First-principles data

Task: estimate the r2SCAN meta-GGA result for In2Te4O11 (space group C2/c) (no spin).
Answer: shear modulus of elasticity 30 GPa and Young's modulus of elasticity 73.6 GPa